DFT results

one gallium atom incorporated on the titanium sublattice of Ti5Si3 at 3.8 Å below the Si/Ti-terminated (0001) face by rev-vdW-DF2 (remark: this method missed its lab check on pure metals; run without spin, though it may be magnetic) -> substitution energy of Ga for Ti (Ga referenced to gas-phase GaH3 minus 3/2 H2, Ti to solid Ti) 0.07 eV
Si-terminated C49-TiSi2(021) with Sn in place of one Si atom 5.4 Å below the surface, axis setting a < c < b by r2SCAN+rVV10 on rescaled rev-vdW-DF2 geometries (remark: the same calculation in rev-vdW-DF2 missed its lab check on pure metals; the real surface would probably be partly covered by its own adatoms) -> substitution energy E_sub (Sn from solid α-Sn, Si to solid Si) 1.59 eV